compound, space group, functional, V/N [Å3/atom]
YSeO3F, P21/c, HSE, 13.6
Sc2CS, P6_3/mmc, r²SCAN, 15.3